Simulation summary

At the r2SCAN molecular dynamics level, one impact of a neutral 25 eV H atom on bare amorphous Al2O3 (normal incidence, aimed 0.1 Å from the highest Al atom, along a line passing 0.10 Å from Al 0.5 Å below the top and 1.69 Å from O at the top, slab at 0 K, depths measured down from the host's highest atom, negative above it) (remark: one trajectory, not a mean; a learned potential made the glass) shows an instantaneous slab kinetic energy (t = 0.1 fs) of 0.00 eV, an instantaneous slab kinetic energy (t = 1 fs) of 0.00 eV, an instantaneous slab kinetic energy (t = 1.9 fs) of 0.00 eV, an instantaneous slab kinetic energy (t = 2.9 fs) of 0.00 eV, an instantaneous slab kinetic energy (t = 4.1 fs) of 0.71 eV and an instantaneous slab kinetic energy (t = 4.5 fs) of 1.58 eV. According to r2SCAN molecular dynamics, one impact of a neutral 15 eV Ar atom on β-phase Si3N4(0001), clean and reconstructed (perpendicular impact on a slab at 0 K, lateral offsets of 1.78 Å from N lying 0.8 Å below the uppermost host atom and 0.46 Å from Si lying 1.9 Å below it, depth negative above that atom) (remark: one trajectory, not a mean) has an instantaneous slab kinetic energy (t = 1.3 fs) of 0.00 eV, an instantaneous slab kinetic energy (t = 8.9 fs) of 0.00 eV, an instantaneous slab kinetic energy (t = 16.7 fs) of 0.04 eV, an instantaneous slab kinetic energy (t = 24.9 fs) of 0.42 eV, an instantaneous slab kinetic energy (t = 35.3 fs) of 2.47 eV and an instantaneous slab kinetic energy (t = 37.8 fs) of 3.37 eV. According to r2SCAN molecular dynamics, one impact of a neutral 50 eV Ar atom on F-terminated Si(100)-(2×1) (one F per dimer atom) (polar angle 75° from the surface normal, flight line 1.24 Å from F 1.5 Å over the top and 0.74 Å from F 1.5 Å over the top, slab temperature 0 K, depth = distance below the highest host atom, negative if above) (remark: one trajectory, not a mean) has an instantaneous slab kinetic energy (t = 26 fs) of 0.07 eV, an instantaneous slab kinetic energy (t = 30.2 fs) of 0.15 eV, an instantaneous slab kinetic energy (t = 35.5 fs) of 1.67 eV, an instantaneous slab kinetic energy (t = 43.7 fs) of 4.69 eV, an instantaneous slab kinetic energy (t = 61.8 fs) of 3.86 eV and an instantaneous slab kinetic energy (t = 80.1 fs) of 3.52 eV. At the r2SCAN molecular dynamics level, one impact of a neutral 50 eV Ar atom on pristine (100)-oriented Si0.5Ge0.5 surface with p(2×2)-ordered asymmetric dimers (normal incidence, aimed at a point 0.1 Å from the middle of the widest gap between the top atoms, trajectory passing 0.51 Å from a Ge atom 2.9 Å below the top and 1.52 Å from a Ge atom 4.3 Å below the top, slab at 0 K, depth measured down from the host's highest atom, negative above it) (remark: one trajectory, not a mean) shows an instantaneous slab kinetic energy (t = 0.8 fs) of 0.00 eV, an instantaneous slab kinetic energy (t = 5 fs) of 0.00 eV, an instantaneous slab kinetic energy (t = 9.2 fs) of 0.00 eV, an instantaneous slab kinetic energy (t = 13.4 fs) of 0.00 eV, an instantaneous slab kinetic energy (t = 17.7 fs) of 0.04 eV and an instantaneous slab kinetic energy (t = 22.2 fs) of 0.32 eV. According to r2SCAN molecular dynamics, one impact of a neutral 25 eV Ar atom on tungsten (110) after deposition of 14.2 F per nm² onto the bare surface (normal incidence, trajectory passing 1.68 Å from a F atom 1.6 Å above the top and 1.37 Å from a F atom 1.3 Å above the top, slab at 0 K, depth measured down from the host's highest atom, negative above it) (remark: one trajectory, not a mean) has an instantaneous slab kinetic energy (t = 44.2 fs) of 8.97 eV, an instantaneous slab kinetic energy (t = 63.5 fs) of 10.33 eV, an instantaneous slab kinetic energy (t = 77.5 fs) of 8.18 eV, an instantaneous slab kinetic energy (t = 90.9 fs) of 5.86 eV, an instantaneous slab kinetic energy (t = 103.8 fs) of 5.58 eV and an instantaneous slab kinetic energy (t = 116.7 fs) of 5.43 eV. According to r2SCAN molecular dynamics, one impact of a neutral 25 eV Ar atom on amino-functionalized m-HfO2(001) with bridging NH2 at 3.8 per nm² and bridging OH at 3.8 per nm² (normal incidence (θ = 0°), target point 0.1 Å from the highest Hf atom, passing 1.90 Å from H 1.2 Å above the top and 1.82 Å from N 0.4 Å above the top, slab held at 0 K, depth below the uppermost host atom (negative values above it)) (remark: one trajectory, not a mean) has an instantaneous slab kinetic energy (t = 122.2 fs) of 5.01 eV. At the r2SCAN molecular dynamics level, one impact of a neutral 50 eV Ar atom on (2×1) O overlayer of 0.5 ML coverage on Mo(110), O in threefold hollows (normal incidence, aimed at a point 0.1 Å from the middle of the widest gap between the top atoms, trajectory passing 1.57 Å from a Mo atom 0.1 Å below the top and 1.60 Å from a Mo atom 0.1 Å below the top, slab at 0 K, depth measured down from the host's highest atom, negative above it) (remark: one trajectory, not a mean) shows an instantaneous slab kinetic energy (t = 132 fs) of 8.59 eV, an instantaneous slab kinetic energy (t = 173.6 fs) of 13.10 eV and an instantaneous slab kinetic energy (t = 383.6 fs) of 9.44 eV. According to r2SCAN molecular dynamics, one impact of a neutral 35 eV Ar atom on pristine copper (111) surface (incidence: normal, aim offset: 0.1 Å from center of widest top-layer gap, impact parameters: 1.36 Å (Cu, top) and 1.47 Å (Cu, top), slab: 0 K, depth origin: highest host atom (negative = above)) (remark: one trajectory, not a mean) has an instantaneous slab kinetic energy (t = 280.1 fs) of 5.00 eV and an instantaneous slab kinetic energy (t = 531.2 fs) of 5.11 eV. According to r2SCAN molecular dynamics, one impact of a neutral 25 eV Ar atom on low-quartz SiO2(0001) with 9.7 geminal silanol groups per square nanometre (incident along the normal, aimed at a point 0.1 Å from the highest Si atom, on a line that passes 1.36 Å from O at the top and 1.42 Å from O 0.2 Å below the top, slab at 0 K, depths below the host's highest atom, negative above it) (remark: the total energy wasn't well conserved; one trajectory, not a mean) has an instantaneous slab kinetic energy (t = 1.2 fs) of 0.00 eV, an instantaneous slab kinetic energy (t = 7.1 fs) of 0.00 eV, an instantaneous slab kinetic energy (t = 13 fs) of 0.05 eV, an instantaneous slab kinetic energy (t = 20.4 fs) of 2.00 eV, an instantaneous slab kinetic energy (t = 27.6 fs) of 9.15 eV and an instantaneous slab kinetic energy (t = 32.1 fs) of 12.72 eV. At the r2SCAN molecular dynamics level, one impact of a neutral 25 eV Ar atom on two-dimensional WS2 monolayer (at normal incidence onto a 0 K slab, trajectory passing 1.08 Å from S at the top and 1.12 Å from W 1.6 Å lower, depths measured from the host's highest atom, positive downward, negative above) (remark: one trajectory, not a mean) shows an instantaneous slab kinetic energy (t = 681.5 fs) of 8.60 eV. According to r2SCAN molecular dynamics, one impact of a neutral 15 eV Ar atom on clean MgO(100) (incident along the normal, aimed at a point 0.1 Å from the middle of the widest gap between the top atoms, on a line that passes 1.40 Å from O at the top and 1.45 Å from Mg at the top, slab at 0 K, depths below the host's highest atom, negative above it) (remark: the total energy wasn't well conserved; one trajectory, not a mean) has an instantaneous slab kinetic energy (t = 74 fs) of 2.75 eV, an instantaneous slab kinetic energy (t = 107 fs) of 6.08 eV, an instantaneous slab kinetic energy (t = 125 fs) of 6.86 eV, an instantaneous slab kinetic energy (t = 138.7 fs) of 4.09 eV, an instantaneous slab kinetic energy (t = 151.8 fs) of 4.18 eV and an instantaneous slab kinetic energy (t = 164.9 fs) of 4.50 eV.